Within RPBE, Al2CuCo (Cmme) (+3% equibiaxial strain in (001), other strain components zero) is found to have a calculated band gap of 0.00 eV.
SnAuMgLi (F-43m) was studied in PW91, where its calculated band gap equals 0.00 eV.
Ge5Si (P-3m1) ((0001) plane strained biaxially by -3%) was studied in r2SCANh, where its calculated band gap equals 0.61 eV.
A sheet of BiSnSbSe4 was studied in HSE06@PBE, where its calculated band gap equals 0.80 eV.